1. HBr-modified α-Al2O3(0001) (10.2 molecules/nm² adsorbed on the bare surface), 1.37 nm² cell: r²SCAN+rVV10 (remark: a rebuilt layer, which a real surface needn't reach; from a provisional projection) mean Br-Al ICOHP for added bromine bonded to 1 Al -6.06 eV, mean ICOBI per Br–Al bond, added Br with 1 Al neighbors 0.81
2. AlN(10-10), bare before modification, with each of 3.2 N per nm² replaced by 3 Br, 0.93 nm² cell: r²SCAN+rVV10 (remark: a rebuilt layer, which a real surface needn't reach; from a provisional projection) mean Br-Al ICOHP for added bromine bonded to 2 Al -4.18 eV, mean ICOBI per Br–Al bond, added Br with 2 Al neighbors 0.54